With PBEsol, we obtain for the band of the C-C stretch of CH bonded to two C and Hf (mixed with the rock of CH3 bonded to N; skeletal bend at Hf bonded to five C, two N and O; the lower in wavenumber of 2 such; one mode per cell) at the reacting site before the step O-Hf(C5H5)(NMe2)2* → O-HfH(C5H5)(NMe2)* + MeN=CH2 (earlier: HfCp(NMe2)3 binds at O-H and loses NMe2 as HNMe2) on SiO2(101) (α-cristobalite, 4.9 single silanols/nm²) (1.6 nm² cell) a mean bond distance of the stretching bonds of 1.419 Å.
With HSE06 ΔSCF on r2SCAN+rVV10 geometries, we obtain for a C atom (bonded to 3 H and N; 2.0 Å above the adsorbate-free surface's top heavy atom) of intact adsorbed SiMe3(NMe2) on bare β-Si3N4(0001) (coverage 0.67 per nm²) (remark: its lab check passed, but had no case like this; the surface is metastable, as it has a lower form; at best metastable, as a reacted form is lower) a C 1s core-level binding energy (CLBE, from the surface's pre-adsorption vacuum level, aligned to one measured peak) of 291.43 eV.
Calculations on initially clean Mo(100) after adsorption of 15.2 S atoms per nm² (0.79 nm² cell) with r2SCAN+rVV10 (remark: a rebuilt layer, which a real surface needn't reach; r2SCAN+rVV10's magnetism here may be an artefact) yield an average Bader charge of added S bonded to 7 Mo, at least one of which lies more than 0.6 Å above it of -1.16 e and a mean S–Mo bond distance for added S coordinated to 7 Mo and lying more than 0.6 Å below at least one of them of 2.429 Å.
With transition-state theory on r2SCAN+rVV10, we obtain for the reaction CHO2* → CHO* + O* at a full inhibitor layer of HCOOH (bound by HCOOH → CHO2* + ½ H2; 5.6 per nm²) on bare TiN(100) surface (1.78 nm² cell) (remark: this method missed its lab check on layers' densities and losses; the product can fall back, so it assumes a further step that takes 1 s; the products may lie far above their lowest places; with estimated vibrations) a common logarithm of the net per-site reaction rate in s⁻¹ at 150 °C, competition from other reactions ignored of -26.3, a common logarithm of the net per-site reaction rate in s⁻¹ at 250 °C, competition from other reactions ignored of -21.4, a common logarithm of the net per-site reaction rate in s⁻¹ at 350 °C, competition from other reactions ignored of -18.0 and a common logarithm of the net per-site reaction rate in s⁻¹ at 450 °C, competition from other reactions ignored of -15.6.
With a collision-limit estimate on ωB97M-V//PBE0-D3(BJ), we obtain for the gas-phase reaction ScCl2(NH2) → ScCl2 + NH2 (remark: not checked against measurements) a log10(k∞,max/s⁻¹) at 200 °C of -28.2, a log10(k∞,max/s⁻¹) at 300 °C of -20.2 and a log10(k∞,max/s⁻¹) at 400 °C of -14.6.
Calculations on AsH3 adsorbed on bare Si(100) slab with buckled Si–Si dimers in p(2×2) periodicity (1.18 nm² cell) with transition-state theory on r2SCAN+rVV10 yield an Arrhenius activation energy Ea,des for desorption of the intact molecule, T = 250 °C of 0.88 eV, a log10(A_des / s⁻¹) for molecular desorption at 250 °C of 15.5, a log10(k_des/s⁻¹) for molecular desorption at 150 °C of 4.9, a log10(k_des/s⁻¹) for molecular desorption at 250 °C of 7.0, a log10(k_des/s⁻¹) for molecular desorption at 350 °C of 8.3 and a log10(k_des/s⁻¹) for molecular desorption at 450 °C of 9.3.
With harmonic transition-state theory on r2SCAN+rVV10//rev-vdW-DF2, we obtain for the reaction Ru(chd)(CO)3* + O* → Ru(cyclo[CH2CHCHCHCHCH])(CO)3* + OH* on Ru(10-11) (chd: 1,3-cyclohexadiene) (remark: the same calculation in rev-vdW-DF2 missed its lab check on barriers; a lower path, on which other bonds change too, may exist) a log₁₀(k1/s⁻¹), forward step, per site with θ = 1 for each adsorbed reactant, T = 200 °C of -2.6, a log₁₀(k1/s⁻¹), forward step, per site with θ = 1 for each adsorbed reactant, T = 300 °C of 0.1, a log₁₀(k1/s⁻¹), forward step, per site with θ = 1 for each adsorbed reactant, T = 400 °C of 2.0 and a log10 of the reverse rate constant in s⁻¹ at 300 °C, per site at unit coverages of 0.2.
Calculations on O3 on CH2CHCH2/Rh(111) at a precoverage of 3.0 CH2CHCH2/nm² (1.01 nm² cell) with rev-vdW-DF2 (remark: includes a transfer of charge that depends on the cell, and is probably overstated; an adsorbed state may be short-lived; only a state on top of the layer, and a chemisorbed one may have been missed; it may split as it lands) yield a net Bader charge of the adsorbate of -0.52 e, a change in surface work function after adsorption of 1.09 eV and a largest harmonic frequency of the adsorbed species of 1031 cm⁻¹.
With optB88-vdW//r2SCAN+rVV10, we obtain for the reaction O-[C4H12NSi]* + HfCl4 → O-HfCl3* + [C4H12NSi]Cl at a full inhibitor layer of bis(dimethylamino)dimethylsilane (bound by SiMe2(NMe2)2 + H* → SiC4H12N* + C2H7N; 1.7 per nm²) on amorphous HfO2 with 6.7 OH per nm² (1.19 nm² cell) (remark: not checked against measurements; an unconfirmed saddle; one patch of a glass that a learned potential made) a TS energy relative to separated reactants of 0.78 eV and an energy barrier with respect to the adsorbed state of 2.91 eV.
Calculations on interstitial B in alpha-Al2O3 (space group R-3c) with r2SCAN with HSE06 band edges (remark: a lower state may be missing; such peaks were too low in GaN) yield a vertical emission energy for radiative hole capture by the +1 state of 3.02 eV.
With r2SCAN-D4//ωB97X-D3(BJ), we obtain for gaseous GaHEt (name: ethylhydridogallium) (remark: not checked against measurements) a VIE of 7.40 eV, an AIE of 6.43 eV, a vertical electron affinity of 0.56 eV, an EA (adiabatic) of 0.99 eV and a VDE of the anion of 1.28 eV.
With ωB97X-D3(BJ), we obtain for gaseous Se(NHMe)2⁺ (doublet, cation of: bis(methylamido)selenium) a zero-point energy EZP of 2.976 eV.
With RPBE//rev-vdW-DF2, we obtain for the reaction 1/2 [IrCl3]2(g) + 1/2 SiH3N(CH3)2(g) → Ir(s) + 1/2 SiHCl3(g) + 1/2 CH3NCH2(g) + 3/2 HCl(g) (remark: this method missed its lab check, putting depositions too far uphill) a ΔE_rxn (electronic) of -2.30 eV, a Gibbs free energy change at 200 °C for gaseous reactants and products each at 1 bar of -3.34 eV, a Gibbs free energy change at 300 °C for gaseous reactants and products each at 1 bar of -3.54 eV and a Gibbs free energy change at 400 °C for gaseous reactants and products each at 1 bar of -3.73 eV.
Calculations on the point defect Fe(Ru) in cubic RuAl (ruthenium aluminide) (space group No. 221) (rich limits set by the pure elements or spontaneous vacancies, ignoring other compounds) with PBEsol on r2SCAN geometries (remark: not checked against measurements) yield a solution energy of Fe under Ru-rich conditions, relative to bulk Fe of 0.62 eV and a solution energy of Fe under Al-rich conditions, relative to bulk Fe of -0.63 eV.
Calculations on Al3Ti (space group I4/mmm) (0.2 at.% excess Al, D022 structure) with RPBE + transition-state theory with r2SCAN vibrations (remark: the same calculation in r2SCAN missed its lab check on diffusion in compounds) yield an activation energy for net-transport (non-tracer) diffusion of whole formula units in the basal plane at 300 °C of 2.98 eV, a common logarithm of the basal-plane net-transport diffusivity (not the tracer value) of whole formula units in cm²/s at 100 °C of -41.9, a common logarithm of the basal-plane net-transport diffusivity (not the tracer value) of whole formula units in cm²/s at 300 °C of -27.8 and a common logarithm of the basal-plane net-transport diffusivity (not the tracer value) of whole formula units in cm²/s at 400 °C of -23.9.
Calculations on an O atom (neighbours Zn at 1.85 Å (which has 3 O), Zn at 1.90 Å (4 O), Zn at 1.94 Å (4 O); 2.81 Å from the defect) at an O vacancy (charge 0; the missing O was bonded to 1 In, 1 Ga and 1 Zn; nearest metals Ga at 1.7 Å, In at 1.8 Å, Zn at 2.5 Å, Zn at 3.3 Å and Zn at 3.5 Å) in amorphous In-Ga-Zn oxide (In:Ga:Zn = 1:3:6) with LAK with a full core hole on r2SCAN geometries (remark: such values missed their lab check; a learned potential made the glass) yield an O K-edge absorption onset shift relative to the same atom without the defect of -0.41 eV and a change in oxygen K-edge X-ray absorption centroid energy from that of the same atom without the defect of -0.03 eV.